the CHCH2OH* + O* → CCH2OH* + OH* step on the (0001) surface of Ru was studied in optB88-vdW//rev-vdW-DF2 (remark: not checked against measurements), where its ΔE of reaction with adsorbates at infinite separation equals 0.25 eV. Within r²SCAN+rVV10//rev-vdW-DF2, splitting of CH3CCHCC* into co-products CH3CCH* and C2* on the (321) face of molybdenum (remark: not checked against measurements) is found to have a ΔE of reaction with adsorbates at infinite separation of -0.77 eV. The reaction [CH3O3S]* + Ru(tmm)(CO)3 → [CH3O3S]Ru(tmm)(CO)2* + CO (Ru(tmm)(CO)3 = tricarbonyl(trimethylenemethane)ruthenium) at a full inhibitor layer of methanesulfonic acid (bound by MeSO3H + OH* → CH3SO3* + H2O; 3.4 per nm²) on amorphous SiO2 surface bearing 4.1 OH groups per nm² (1.45 nm² cell) was studied in rev-vdW-DF2//r²SCAN+rVV10 (remark: not checked against measurements; one patch of a glass that a learned potential made; the slab has a lower form), where its ΔE, separated reactants → adsorbed products equals 1.44 eV and its reaction energy from the separated reactants to the separated products equals 1.60 eV.